Computed values

A (221)-oriented surface of Fe5Ga3 (Cmmm) was studied in DFT-r2SCAN (remark: on (221), next to Fe and Ga), where its dissociation barrier of adsorbed N2 (r2SCAN) equals 2.02 eV, its kinetic barrier to dissociative adsorption of N2 gas with the r2SCAN meta-GGA equals 1.71 eV and its transition-state (TS) energy for N2 splitting at the r2SCAN level equals 1.707 eV.

Within DFT-r2SCAN, a (100)-oriented surface of Ti6PtZn (Pm-3) (remark: on the Ti2Zn side of (100), next to Ti) is found to have a dissociation barrier of adsorbed N2 (r2SCAN) of 0.17 eV and a r2SCAN energy of N2 fragments coadsorbed on neighboring sites of -4.52 eV.